First-principles data

diamond cubic Si in Fd-3m, no. 227, point defect As_i, charge 0, spin 1/2, about Cs symmetry, nucleus: Si with 1 As at 2.27 Å and 3 Si at 2.31 to 2.36 Å, 2.27 Å from the atom with the most spin / DD-PBE0 on HSE06 geometries (remark: the isotropic part lacks core polarization) / ²⁹Si a_iso 10.3 MHz / anisotropic ²⁹Si hyperfine constant b (A∥ = a + 2b) 0.68 MHz
4H-SiC, Ge_Si-V_C pair, 4H polytype, charge -1, spin 1/2, on the hexagonal site of C and the hexagonal site of Si, about C1 symmetry, nucleus: Si with 3 C at 1.88 to 1.91 Å, with the most spin / DFT-HSE06 (remark: the isotropic part lacks core polarization) / ²⁹Si a_iso -441 MHz / anisotropic ²⁹Si hyperfine constant b (A∥ = a + 2b) -45.5 MHz